Calculated properties

Ge2Te2Se (space group Cmc21) by SG4 → DOS near E$_{F}$ (about ±0.2 eV) 0.395 states/eV per atom
tetragonal Co$_{5}$Al$_{4}$ (space group I4/mmm) by mBEEF (remark: doubtful) → DOS near E$_{F}$ (about ±0.2 eV) 0.502 states/eV per atom, spin polarisation in the vicinity of the Fermi level -20.75 %, maximum atom-resolved spin moment 1.268 μB
tetragonal Ba$_{2}$IrCuO$_{6}$ (space group I4/m), +2% (100) biaxial strain by PBEsol (remark: doubtful: a missing or small moment may come from starting with too little spin, or none) → DOS near E$_{F}$ (about ±0.2 eV) 1.048 states/eV per atom, maximum atom-resolved spin moment 0.000 μB, strain energy E$_{s}$ 6.037 meV/atom
tetragonal ZrPt$_{3}$ (space group I4/mmm) by OFR2 → DOS near E$_{F}$ (about ±0.2 eV) 0.422 states/eV per atom, average band velocity magnitude at E$_{F}$ 4.346 10⁵ m/s
monoclinic SnBiTe$_{3}$ (space group P2$_{1}$/m) by GAM → DOS near E$_{F}$ (about ±0.2 eV) 0.441 states/eV per atom
orthorhombic Ge$_{5}$Si$_{4}$C (space group Imm2), -0.5% (001) biaxial strain by WC → DOS near E$_{F}$ (about ±0.2 eV) 0.097 states/eV per atom
tetragonal ordered Hg$_{0.5}$Zn$_{0.5}$S$_{0.75}$Te$_{0.25}$ (space group P4mm) by r2SCAN → DOS near E$_{F}$ (about ±0.2 eV) 0.139 states/eV per atom
tetragonal Ti$_{2}$Nb$_{3}$Ru$_{5}$ (space group P4/mmm) by HISS → DOS near E$_{F}$ (about ±0.2 eV) 0.453 states/eV per atom
orthorhombic ordered Sn$_{0.375}$Si$_{0.625}$ (space group Pmm2), constrained to the Ge$_{3}$Si$_{5}$ lattice by vdW-DF3-opt1 → DOS near E$_{F}$ (about ±0.2 eV) 0.091 states/eV per atom
tetragonal Sc$_{3}$HfCd$_{4}$ (space group P4/mmm), constrained to the Sc$_{3}$HfZn$_{4}$ lattice by vdW-DF → DOS near E$_{F}$ (about ±0.2 eV) 1.102 states/eV per atom
CSc2 (space group P-3m1) by LAK → DOS near E$_{F}$ (about ±0.2 eV) 0.671 states/eV per atom, average band velocity magnitude at E$_{F}$ 2.310 10⁵ m/s
SrMg2Cd2 (space group I4/mmm) by r2SCAN → DOS near E$_{F}$ (about ±0.2 eV) 0.555 states/eV per atom, C$_{11}$ 28.55 GPa, C$_{12}$ 40.79 GPa, C$_{13}$ 34.20 GPa, C$_{33}$ 52.77 GPa, C$_{44}$ 20.70 GPa
hexagonal Mo$_{2}$Al$_{2}$C (space group P6$_{3}$/mmc), constrained to the Mo$_{2}$Ga$_{2}$C lattice by LDA → DOS near E$_{F}$ (about ±0.2 eV) 0.421 states/eV per atom
tetragonal Ca$_{5}$PdCu$_{4}$ (space group P4/mmm) by PBEsol → DOS near E$_{F}$ (about ±0.2 eV) 0.613 states/eV per atom, Hill-averaged shear modulus G$_{H}$ 22.37 GPa, E$_{VRH}$ 57.58 GPa, C$_{11}$ 70.72 GPa, C$_{12}$ 34.78 GPa, C$_{13}$ 31.33 GPa
monoclinic LaZnSi$_{2}$ (space group P2$_{1}$/m) by PBEsol → DOS near E$_{F}$ (about ±0.2 eV) 0.361 states/eV per atom
Cs₂RuCl₅Br (space group I4mm, no. 107) by PBEsol → DOS near E$_{F}$ (about ±0.2 eV) 0.732 states/eV per atom, spin polarisation in the vicinity of the Fermi level -99.99 %, maximum atom-resolved spin moment 1.216 μB